First-principles data

Formula  Space group  Method  Volume [A^3/atom]
tetragonal ordered Sr0.5Ca0.5RuO3  I-42m  MACE-MPA-0 (machine-learned potential)  12